First-principles data

Formula	Space group	Method	Remark	Magnetization M [μ_B/atom]
AuVO2	R-3m	r²SCAN	-	0.27
Ti4MnTl2	I4/mcm	PBE	-	0.00
CrMn2Se3	C2/m	PBE	-	0.16
CrNiTe2	R3m	BLYP	doubtful	0.66